DFT results

PET-OMat-S (machine-learned potential) gives Co3SiGe2 in P-3m1 an energy of formation of -0.13 eV per atom.
LAK gives InGaAl2B2Sb6 in C2 (remark: doubtful: it includes the strain energy of another functional's geometry) an energy of formation of 0.13 eV per atom.
r2SCAN meta-GGA gives La3Pd in Cmcm an energy of formation of -0.42 eV per atom.
r2SCAN+D3(BJ) predicts that In3Ga5Se4S4 in Pm has an energy of formation of -0.72 eV per atom.
r2SCAN meta-GGA predicts that La8GeSe4S3 in R-3m has an energy of formation of -2.21 eV per atom.
DFT-LDA gives AuAsO4 in I-4 (remark: doubtful: it includes the strain energy of another functional's geometry) an energy of formation of -0.93 eV per atom.
DFT-LDA predicts that In7Ag in P-6m2 has an energy of formation of 0.06 eV per atom.
HSE06 hybrid DFT predicts that Cu6Zn5Ge in P2/m (remark: doubtful: it includes the strain energy of another functional's geometry) has an energy of formation of -0.06 eV per atom.
DFT (PBEsol) predicts that Sr2Sb2O7 in Cmc21 has an energy of formation of -2.13 eV per atom.
r2SCAN meta-GGA predicts that AlB7Sb8 in Imm2 has an energy of formation of 0.46 eV per atom.
r2SCAN+D3(BJ)-ATM predicts that HgZnS2 in Pmc21 has an energy of formation of -0.64 eV per atom.
BLYP gives Cr3Au5 in Cmmm (remark: not the ground state; doubtful: it includes the strain energy of another functional's geometry) an energy of formation of 0.16 eV per atom.